Simulation summary

With rev-vdW-DF2, we obtain for ordered Hf0.5Zr0.5O2 [Pc] (remark: doubtful: it includes the strain energy of another functional's geometry) an alloy formation enthalpy from the Pca21 parent compounds ZrO2 and HfO2 of 0.272 meV atom⁻¹.